Computed values

According to BEEF-vdW, a Pd dopant on a Pt site in RuPt intermetallic (space group C2/m, #12) (1 in 18) (remark: doubtful: it includes the strain energy of another functional's geometry) has a substitution energy of 0.08 eV. According to HISS+SOC, a Sn dopant on an Al site (6-fold site) in La3NiAl5 intermetallic (space group P-62m, #189) (6.67% Sn) has a density of states within about 0.4 eV of the Fermi level of 0.375 states/eV per atom. At the r2SCAN meta-GGA level, BaBr2 (space group P31m) shows a calculated widest gap near the Fermi level of 4.358 eV and a calculated gap between filled and empty levels of 4.358 eV. According to DFT (PBEsol), a (10-10)-oriented surface of Pd6SnSb2 (palladium tin antimonide) (space group P-62m, #189) (19.3 Å film) has a density of states within about 0.2 eV of the Fermi level of 0.362 states/eV per atom. According to HSE06 hybrid DFT, LaYTa2O8 (lanthanum yttrium tantalum oxide) (space group C2, #5) has a hole mass (harmonic mean over directions) of 1.876 m_e and an energy of mixing from YTaO4 and LaTaO4 in the C2/c structure of 13.49 meV/atom. At the r2SCAN meta-GGA level, Na2MnSnO4 (sodium manganese tin oxide) (space group P2/m, #10) shows a density of states within about 0.4 eV of the Fermi level of 0.076 states/eV per atom, a spin polarisation near the Fermi level of 95.79 % and a largest spin moment on one atom of 4.384 μB. According to PET-OMAD-S+D3(BJ) (machine-learned potential), a sheet of InSbSe (space group Pm) (2 layers) has a cleavage energy of 0.54 J/m2. According to r2SCAN meta-GGA, the (110) surface of VNi5 (space group C2/m) (6.3 Å film) has a mean distance to the nearest neighbour of 2.393 Å, a distance between the film's outermost nuclei of 5.059 Å and a shortest distance between two atoms of 2.367 Å. According to r2SCAN+SOC, a Zr dopant on a Ti site (next to 5 C and 1 N) in TiHfCN (space group P4mm, #99) (1 in 12) (remark: doubtful: it includes the strain energy of another functional's geometry) has a substitution energy of 0.03 eV. According to DFT (PBEsol), Sb substituting for Ni in V3Ni (space group Pm-3n) (1 in 8) has a substitution energy of 0.51 eV. At the r2SCAN meta-GGA level, a (010)-oriented surface of HgZn2Te3 (mercury zinc telluride) (space group Imm2, #44) (13.2 Å film) shows a surface energy of 0.30 J/m2. At the MS-PBEl level, a (110)-oriented surface of WPd4Au intermetallic (space group Pmmm, #47) (6.8 Å film) shows a work function of 5.02 eV. According to PBEsol+DMFT, Mn2CoPtNi2Al2 (space group P-4m2, #115) has a largest lasting moment of a d shell in the paramagnet of 3.383 μB and a largest instantaneous moment of a d shell of 3.567 μB. At the HISS level, a (111)-oriented surface of Li2PtH6 (lithium hexahydridoplatinate(IV)) (space group Fm-3m, #225) (3.8 Å film) shows a calculated smallest direct gap of 6.130 eV. According to HSE06 hybrid DFT, Nb7AlB6 (niobium aluminum boride) (space group P-1, #2) (close pair) (remark: doubtful: it includes the strain energy of another functional's geometry) has an interaction energy of the pair (negative for attraction) of -0.133 eV. At the v2-sregTM level, Ti2MoAl3 intermetallic (space group Cmmm, #65) shows a calculated band gap of 0.00 eV. At the HSE06 hybrid DFT level, a neutral Ca monovacancy in CaB2S4 (space group Cc, #9) (42-atom cell) (remark: doubtful: a hybrid seldom loses a moment, so this one has probably kept a false state from its start) shows a calculated widest gap near the Fermi level of 3.022 eV, a calculated gap between filled and empty levels of 0.120 eV, a net spin moment of the cell of 0.000 μB and a largest spin moment on one atom of 0.167 μB. According to r2SCAN meta-GGA, a (110)-oriented surface of Sr4Mg3Al intermetallic (space group P4/mmm, #123) (11.4 Å film) has a work function of 2.72 eV. At the HSE12 level, CuAg3Hg2Sn2Te8 (space group C2) (remark: doubtful: it includes the strain energy of another functional's geometry) shows an energy of mixing from Cu2HgSnTe4 and Ag2HgSnTe4 in the I-42m structure of 2.209 meV/atom. According to DFT (PBEsol), Co2Ga3Sn intermetallic (space group Fmm2, #42) has a volume of 15.1 Å³/atom. At the DFT (PBEsol) level, CuPN2 (space group Fdd2, #43) (remark: doubtful: it relaxed to a cell whose proportions differ from the given one's by over 8%) shows a volume of 9.5 Å³/atom. According to DFT (PBEsol), Fe2CoPt2Ni (space group P4mm) has a volume of 12.5 Å³/atom. At the DFT (PBEsol) level, a Pt dopant on a Ni site (8-fold site) in CaCu5-type YbNi5 (1 in 30) shows a lattice constant a of 4.819 Å, a lattice constant c of 3.897 Å, a mean distance from the doped site to its 8 nearest neighbours of 2.484 Å and a change in volume per atom of 1.279 %. At the HISS level, a (10-10)-oriented surface of Zr3PtNi2Zn3 intermetallic (space group P-62m, #189) (18.0 Å film) (remark: doubtful: it includes the strain energy of another functional's geometry) shows a surface energy of 2.23 J/m2.